According to DFT (PBEsol), adsorbed atomic Si on the (0001) surface of hexagonal Ru (space group P63/mmc, #194) (unreconstructed (01-19) vicinal with alternating A/B steps and terraces 10.5 Å wide on average, close-packed B-type step with triangular microfacet, Si coverage one per 8.1 Å of step length, step-site Si coordinated to 1 foot Ru, 2 terrace Ru and 2 edge Ru) (remark: converged only to about 0.04 eV) has a change in work function (Φ − Φ_clean) of 0.05 eV.
According to ωB97X-D3(BJ), the gas-phase protonolysis TS for Ru(NH2)Cl3 + NH3 → Ru(NH2)2Cl2 + HCl (on the singlet surface) has a length of the developing hydrogen–chlorine bond of 1.40 Å and a Mayer bond order of the forming H-Cl bond of 0.72.
At the HSE06 hybrid DFT level, the point defect Re_Al in corundum (Al2O3) (net magnetization 1 μB (q = -1), 0 μB (q = -2)) shows a generalized coordinate change ΔQ, charge states -1/-2 of 1.61 amu^½ Å and a peak atomic displacement for the -1/-2 charge-state pair of 0.12 Å.
At the transition-state theory on RPBE with PBEsol's prefactor level, a single Nb adatom at a B step (with a triangular microfacet) of Ti(0001) (remark: the same calculation in r2SCAN+rVV10 missed its lab check on barriers; the adatom is metastable, as it's lower once it enters or rearranges the surface) shows a hopping rate per path for step descent at 25 °C of 2.4e-12 s⁻¹, a hopping rate per path for step descent at 100 °C of 1.5e-07 s⁻¹, a hopping rate per path for step descent at 250 °C of 0.042 s⁻¹ and a hopping rate per path for step descent at 400 °C of 44 s⁻¹.
At the HSE06 at r2SCAN's lattice level, a nearest-neighbor Sr_La–H_i pair in hexagonal La2O3 (space group P-3m1, #164) (charge 0, C1 symmetry, local vibrational mode: the 3rd highest of 3, a bend or wag of H across its bond to O) (remark: may lie within the host's longitudinal optical band) shows a harm. freq. of 630 cm^-1.
At the HSE06 on r2SCAN geometries level, a Ga atom (bonded to 5 O; 3.86 Å from the defect) at an O vacancy holding two H (charge 0; as two H on metals; the missing O was bonded to 3 Ga; nearest metals Ga at 1.8 Å, Ga at 1.9 Å, Ga at 2.0 Å, Ga at 2.8 Å and Ga at 3.2 Å) in a-Ga2O3 (remark: such values missed their lab check; a learned potential made the glass) shows a quadrupole interaction constant C_Q of the ⁷¹Ga nucleus of -28.9 MHz.
According to ωB97X-D3(BJ), gaseous Hf(NHtBu)(OMe)3 (name: (tert-butylamido)trimethoxohafnium) has a net atomic charge of hafnium in the Hirshfeld scheme of 0.81 e, a Hirshfeld charge on the t-butylamido ligand of -0.15 e, a minimum Hirshfeld charge of any OMe ligand of -0.23 e and a highest Hirshfeld charge on a methoxy ligand of -0.21 e.
At the HSE06 on r2SCAN geometries level, a Ga atom (bonded to 4 O; 2.91 Å from the defect) at interstitial H (charge +1; as a hydroxyl; nearest metals Ga at 2.2 Å, Zn at 2.4 Å, Zn at 2.6 Å, Ga at 2.9 Å and In at 2.9 Å) in In-Ga-Zn oxide (amorphous, 2:1:3 metal atomic ratio) (remark: such values missed their lab check; a learned potential made the glass) shows a quadrupole interaction constant C_Q of the ⁷¹Ga nucleus of 16.7 MHz.
According to B2GP-PLYP-D3(BJ)//ωB97X-D3(BJ), the gas-phase dissociation TiCl4(py) → TiCl3(py) + Cl (py: pyridine) (remark: not checked against measurements) has a D_0 of 3.22 eV.
At the HSE06 hybrid DFT level, a regular Si-Si bond plus N near the Si4O5N2-on-Si(001) interface (depth in Si = 1.0 Å, relative to interface 1) (remark: one site in one model; not checked against measurements) shows a passivation energy relative to N2 molecules (negative if exothermic) with the Fermi level at Si midgap of -0.31 eV and an E(products) − E(reactants) for passivation by NH3 yielding 3/2 H2, with εF at silicon midgap of 0.80 eV.
At the optB86b-vdW on r2SCAN geometries level, the point defect Sb_N in trigonal Nb2N (space group P-31m, #162) (most stable of the symmetry-inequivalent sites, chemical-potential limits from the pure elements or the onset of spontaneous vacancies, other compounds neglected) (remark: not checked against measurements) shows a defect formation energy of dissolved Sb, Nb-rich chemical potentials, bulk Sb reference of 5.71 eV and a defect formation energy of dissolved Sb, N-rich chemical potentials, bulk Sb reference of 8.86 eV.
According to optB88-vdW//rev-vdW-DF2, HI on Al-terminated RuAl(100) with 5.6 I atoms per nm² preadsorbed (A = 1.07 nm²) (remark: the same calculation in rev-vdW-DF2 missed its lab check on clean surfaces; an adsorbed state may be short-lived; it binds differently on the clean surface) has an adsorption energy relative to that on the clean surface (positive = destabilized) of -0.16 eV.